{"compound": "interstitial O in amorphous InGaZnO4 (cooled at 3 K/ps)", "system": "at a site where it rests at charge 0 as a peroxide ion, with O bonded to Zn at 1.97 Å, Ga at 2.11 Å, In at 2.29 Å, and O bonded to Zn at 2.08 Å, Zn at 2.14 Å, Fermi level at the conduction band minimum, against ½O2", "method": "DFT-r2SCAN", "remark": "a learned potential made the glass; not checked against measurements, and a related check on crystals missed; one site in one model; includes a lasting rearrangement of the glass", "formation energy (charge 0) [eV]": 0.92}
{"compound": "Ni(NO) adsorbed on Ni/Si-terminated NiSi(111)", "method": "rev-vdW-DF2", "remark": "this method missed its lab check; some starts fell apart, so it may be short-lived", "formation energy (against Ni(s), NH3(g), H2O(g) and H2(g)) [eV]": 1.60}
{"compound": "Si2 adsorbed on Mo(110)", "method": "RPBE//rev-vdW-DF2", "remark": "the same calculation in rev-vdW-DF2 missed its lab check", "formation energy (against SiH4(g) and H2(g)) [eV]": -1.87}
{"compound": "CN adsorbate on an ε-TaN(10-11) slab with N termination", "method": "optB88-vdW//rev-vdW-DF2", "remark": "the same calculation in rev-vdW-DF2 missed its lab check", "formation energy (against CH4(g), NH3(g) and H2(g)) [eV]": 0.74}